Simulation summary

| compound | symmetry | system | theory | calculated VBM–CBM gap [eV] | lab value |
|---|---|---|---|---|---|
| Sc<sub>2</sub>PtAg | P4/mmm | fixed Sc<sub>2</sub>NiAg cell | HSE06 | 0.00 | - |
| InGa2Al3P6 | P-4m2 | at 1 GPa | r2SCAN | 1.86 | - |
| Ca<sub>3</sub>S<sub>2</sub>Se | Immm | - | r2SCAN0 | 4.17 | - |
| SnPbCd<sub>2</sub>SeTe<sub>3</sub> | Pm | - | BEEF-vdW | 0.65 | - |
| P | P2/m | +1% uniaxial strain along [010], other dimensions held | rVV10 | 0.15 | unstrained P (bulk phosphorene (black phosphorus)): band gap 0.3 eV (298 K, bulk) |
| Mg5ZnTe6 | P-31m | +2% uniaxial strain along [0001], other dimensions held | HISS+SOC | 0.57 | - |
| tetragonal SiS<sub>2</sub> | - | (001) biaxial strain, ε = -1.6% | PBE0-1/3 | 5.44 | - |
| ZrOTe | P4/nmm | - | HISS+SOC | 1.36 | - |